DFT results

Compound  Space group  System  Functional  Remark  Result
Ge7Si3  Imm2  -  r2SCAN  -  harmonic mean of the directional hole effective masses 0.122 m0
S$_{3}$SeSnZr  No. 156  -0.75% equibiaxial strain in (0001)  rev-vdW-DF2  -  harmonic mean of the directional hole effective masses 0.305 m0
ordered In$_{0.25}$Ga$_{0.25}$Al$_{0.5}$Sb  No. 6  uniaxial ε_[001] = -1.5%, ε$_{⊥}$ = 0  PBEsol  doubtful: the gap is so narrow that the bands may be inverted  harmonic mean of the directional hole effective masses 0.132 m0
Na2TaNbO6  P4/m  -  PBEsol  doubtful  harmonic mean of the directional hole effective masses 1.749 m0
Cd$_{4}$Mg$_{2}$S$_{3}$Se$_{3}$  No. 156  at 2 GPa  PBEsol  -  harmonic mean of the directional hole effective masses 0.381 m0
YSc6InN8  C2/m  -  PBE  -  harmonic mean of the directional hole effective masses 0.385 m0
LiNbS3  R3c  -  r²SCAN+D3(BJ)-ATM  -  harmonic mean of the directional hole effective masses 0.808 m0
ordered KTa$_{0.5}$Nb$_{0.5}$O$_{3}$  No. 160  +4.5% equibiaxial strain in (0001)  PW91  -  harmonic mean of the directional hole effective masses 1.736 m0; energy difference ΔE with respect to the unstrained lattice 41.31 meV atom⁻¹; average of the two in-plane principal stresses (tension taken as positive) 9.870 GPa
ordered SrZr$_{0.5}$Ti$_{0.5}$O$_{3}$  No. 124  +3% equibiaxial strain in (001)  PBEsol  doubtful  harmonic mean of the directional hole effective masses 1.902 m0
matlockite ClFPb  -  at 4 GPa  AM05  -  harmonic mean of the directional hole effective masses 0.830 m0
AsGa$_{3}$In$_{3}$P$_{5}$  No. 156  -  r2SCAN  -  harmonic mean of the directional hole effective masses 0.200 m0
KBiTi2O6  C2/m  on the lattice of KBiZr2O6  r²SCAN+D3(BJ)  -  harmonic mean of the directional hole effective masses 0.724 m0